Calculations on the (100) SmAu2Si2 surface (I4/mmm) (4.3 Å thick film) with HSE12s (remark: doubtful: it includes the strain energy of another functional's geometry) yield a surface energy of 0.99 J/m2.
Calculations on the (010) Ta2Se3 surface (P21/m) (8.4 Å thick film) with HSE12 (remark: doubtful: it includes the strain energy of another functional's geometry) yield a surface energy of 0.88 J/m2.
With HSE12, we obtain for the (10-10) Sc2HfB6 surface (P6/mmm) (18.8 Å thick film) (remark: doubtful: it includes the strain energy of another functional's geometry) a surface energy of 3.38 J/m2.
With HSE, we obtain for the (010) surface of Sr2PbSnO6 (P21/c) (8.8 Å film) a surface energy of 1.07 J/m2.